Computed values

Calculations on the reaction O-H* + GaCl3 → O-GaCl2* + HCl on non-crystalline SiO2 with 4.1 surface OH groups per square nanometer (1.45 nm² cell) with r²SCAN+rVV10 (remark: one patch of a glass that a learned potential made; the reference surface relaxed to a lower form; the slab has a lower form) yield a length of the new Ga-O bond in the product of 1.82 Å.